First-principles data

HfTiSiGe (space group Pm, no. 6) was studied in DFT-PBEsol (remark: doubtful: it includes the strain energy of another functional's geometry), where its energy of formation equals -0.78 eV/atom.
Within DFT-PBE, CdB (space group P63/mmc, no. 194) (remark: doubtful: it includes the strain energy of another functional's geometry) is found to have an energy of formation of 0.54 eV/atom.
Within DFT-PBEsol, TaSbNb2C2S2 (space group Pmn21) (2 + 2 superlattice) is found to have an energy of formation of -0.18 eV/atom.
Within PBE+D3(BJ), an atomically thin sheet of Cd2AsBr is found to have an energy of formation of -0.25 eV/atom.
YScO3 (space group P63/mmc, no. 194) was studied in MACE-MPA-0 (machine-learned potential), where its energy of formation equals -3.68 eV/atom.
Within DFT-r2SCAN, CoNiPtCu3 (space group P3m1) (1 + 1 superlattice) (remark: doubtful: it includes the strain energy of another functional's geometry) is found to have an energy of formation of 0.02 eV/atom.
C15 YNi2 was studied in DFT-PBE (remark: doubtful: it includes the strain energy of another functional's geometry), where its energy of formation equals -0.40 eV/atom.
Within DFT (LDA), HfZrTi2Si2Ge2 (space group Pm, no. 6) (1 + 1 superlattice) is found to have an energy of formation of -0.82 eV/atom.